Computed values

crystal  system  method  γ_surf [J/m^2]
B2 W0.5Mo0.5 (110)  6.7 Å film  PET-OMat-S (machine-learned potential)  3.04